According to optB88-vdW//rev-vdW-DF2, the reaction TiHCpCl2* → TiCpCl2* + H* on Al-terminated Al3Ti(110) (remark: the same calculation in rev-vdW-DF2 missed its lab check) has a transition-state energy relative to the adsorbed reactant of 0.55 eV.

According to r²SCAN, wurtzite-type GaN with scandium substituted on 8.33% of the cation sites ((0001) film, equibiaxial strain -1%, one SQS realization, cell contents Ga₄₄Sc₄N₄₈) (remark: not checked against measurements) has an a of 3.180 Å and a lattice constant c of 5.230 Å.